Calculated properties

Within r2SCAN+rVV10, a randomly mixed alloy of BN₀.₉₂₉As₀.₀₇₁ (P6₃/mmc) (remark: The cell didn't keep the structure that is given, since its atoms moved up to 2.0 Å from their sites and it was strained by 18%, so its values are those of a distorted form) is found to have a mean B–N bond distance in the given structure of 1.45 angstrom and a mean B–As bond distance in the given structure of 1.97 angstrom.